DFT results

Z phase (CrNbN) by PBEsol+DMFT -> largest screened d-shell local moment in the paramagnetic phase 0.125 μB, largest instantaneous d-shell moment m_inst 1.915 μB